With DFT (r2SCAN), we obtain for an In atom (bonded to 6 O; 3.33 Å from the defect) at an O vacancy (charge +2; the missing O was bonded to 4 In; nearest metals In at 2.1 Å, In at 2.3 Å, In at 2.5 Å, In at 2.6 Å and In at 3.3 Å) in amorphous In-Zn oxide (In:Zn = 2:1) (remark: not checked against measurements; a learned potential made the glass; without the cell's charged background, about 0.2 eV higher per unit of positive charge; with the core hole its sign may differ) an initial-state In 1s core-level binding energy shift relative to the In average in the defect-free film of 0.34 eV and an initial-state In 1s core-level binding energy shift relative to the same atom in the defect-free structure of 0.12 eV.